Simulation summary

formula; symmetry; case; theory; γ_surf [J/m2]
Na4Ag2O; I4/mmm; (110) surface; r2SCAN; 0.30
C4Cr3Tc2(10-11) surface; R3m, #160; NM calculation; r2SCAN; 3.19
PdPtS2(102) surface; I4122, #98; -; r2SCAN; 0.99
CaInSn(10-13) surface; P63/mmc, #194; -; PBEsol; 0.65
NiSeS; P3m1; (0001) surface, no spin; r2SCAN+rVV10; 0.29
CrN2; P63/mmc; (10-13) surface, no spin; r2SCAN; 2.68
ordered Ba0.5Ca1.5ScTaO6(100) surface; Pn-3, #201; -; r2SCAN; 1.33
ordered W0.5Mo0.5SeS(001) surface; Pm, #6; -; r2SCAN+rVV10; 0.21